Calculated properties

## Cu2MnGeSe4 in I-42m
DFT (r2SCAN) results
maximum local magnetic moment: 4.26 μB
magnetic polarization J: 0.00 T
FM stabilisation energy against the most favourable competing order: -11 meV per magnetic atom